First-principles data

HfO2 (amorphous, 6.7 OH/nm²) with the adsorbate from Ru(dmbd)(CO)3 → Ru(dmbd)(CO)2* + CO, reaction Ru(dmbd)(CO)2* + H2 → Ru(dmbd)(CO)2(H2) (which leaves the surface), 1.19 nm² supercell, gas pressure 10 Pa | transition-state theory on HSE06-D3(BJ)//r²SCAN+rVV10 (remark: not checked against measurements; one patch of a glass that a learned potential made; the precursor's own reaction is doubtful) | Arrhenius activation energy of the reaction from the adsorbed state (250 °C): 0.67 eV | log10 of the rate constant of the reaction from the adsorbed state in s⁻¹ (250 °C): 6.4 | log10 of the reverse rate constant in s⁻¹ (250 °C): 8.0 | Arrhenius activation energy of desorption of the gaseous product (250 °C): 0.86 eV | log10 of the rate constant of desorption of the gaseous product in s⁻¹ (250 °C): 9.6 | log10 of the reaction probability per collision (250 °C): -6.9
amorphous SiO2 dried to 1.4 free OH per nm², with strained Si atoms exposed, reaction O-H* + HfCl4 → O-HfCl3* + HCl at a full inhibitor layer of (dimethylamino)trimethylsilane (bound by SiMe3(NMe2) → SiC3H9* + C2H6N*; 0.7 per nm²), 1.45 nm² supercell, gas pressure 10 Pa | transition-state theory on rev-vdW-DF2//r²SCAN+rVV10 (remark: not checked against measurements; one patch of a glass that a learned potential made; the slab has a lower form; with estimated vibrations) | Arrhenius activation energy of the reaction from the adsorbed state (250 °C): 0.48 eV | log10 of the rate constant of the reaction from the adsorbed state in s⁻¹ (250 °C): 9.1 | log10 of the reverse rate constant in s⁻¹ (250 °C): 9.9 | log10 of the reaction probability per collision (250 °C): -2.1
clean (110) surface of tungsten, reaction MoO2(acac)2 → C10H13MoO6* + H* (by C-H scission; MoO2(acac)2 = bis(acetylacetonato)dioxomolybdenum) at a full inhibitor layer of acetylacetone (enol) (bound by Hacac → C5H7O2* + ½ H2; 2.7 per nm²), less one molecule per cell,, 1.48 nm² supercell, gas pressure 10 Pa | transition-state theory on r²SCAN+rVV10 (remark: not checked against measurements; with estimated vibrations) | Arrhenius activation energy of the reaction from the adsorbed state (250 °C): 0.44 eV | log10 of the prefactor of the reaction from the adsorbed state in s⁻¹ (250 °C): 13.1 | log10 of the rate constant of the reaction from the adsorbed state in s⁻¹ (250 °C): 8.9 | log10 of the reverse rate constant in s⁻¹ (250 °C): 7.6 | log10 of the reaction probability per collision (250 °C): 0.0
clean (111) surface of copper, reaction HfCl4 → HfCl3* + Cl* at a full inhibitor layer of 1,3-diisopropylimidazol-2-ylidene (bound by IiPr → IiPr*; 1.3 per nm²), 1.48 nm² supercell, gas pressure 10 Pa | transition-state theory on r²SCAN+rVV10 (remark: not checked against measurements; from a constrained structure, not a true saddle; the top may be a constrained point on the way into the layer; with estimated vibrations) | Arrhenius activation energy of the reaction from the adsorbed state (250 °C): 0.31 eV | log10 of the prefactor of the reaction from the adsorbed state in s⁻¹ (250 °C): 12.1 | log10 of the rate constant of the reaction from the adsorbed state in s⁻¹ (250 °C): 9.1 | log10 of the reverse rate constant in s⁻¹ (250 °C): 2.9 | log10 of the forward rate per site in s⁻¹, ignoring the reverse reaction (250 °C): 0.9
clean (100) surface of TiN, reaction C2F3O2* + H2 → CF3COOH + H* at a full inhibitor layer of CF3COOH (bound by CF3COOH → C2O2F3* + ½ H2; 5.6 per nm²), 1.78 nm² supercell, gas pressure 10 Pa | transition-state theory on optB88-vdW//r²SCAN+rVV10 (remark: r2SCAN+rVV10 missed its lab check on layers' densities and losses; a higher saddle may lie on the way) | Arrhenius activation energy of the reaction from the adsorbed state (250 °C): 1.71 eV | log10 of the rate constant of the reaction from the adsorbed state in s⁻¹ (250 °C): -7.7 | log10 of the reverse rate constant in s⁻¹ (250 °C): 12.5 | log10 of the reaction probability per collision (250 °C): -24.9
clean (0001) surface of ruthenium, reaction [C4H9S]* + AlEt3 → Et* + [C4H9S]AlEt2 (AlEt3 = triethylaluminium) at a full inhibitor layer of butanethiol (bound by BuSH → C4H9S* + ½ H2; 5.7 per nm²), 1.57 nm² supercell, gas pressure 10 Pa | transition-state theory on rev-vdW-DF2//r²SCAN+rVV10 (remark: not checked against measurements; from a constrained structure, not a true saddle; with estimated vibrations) | Arrhenius activation energy of the reaction from the adsorbed state (250 °C): 3.48 eV | log10 of the rate constant of the reaction from the adsorbed state in s⁻¹ (250 °C): -22.8 | log10 of the reaction probability per collision (250 °C): -36.8